DFT results

The (110) facet of CoFe2Ni (P4/mmm, no. 123) (8.1 Å film) was studied in PBEsol, where its surface energy γ equals 2.2 J/m².
Within PET-MAD-S 1.6 (machine-learned potential), the (100) facet of delta′-NTi2 (I41/amd, no. 141) (4.1 Å film) is found to have a surface energy γ of 2.1 J/m².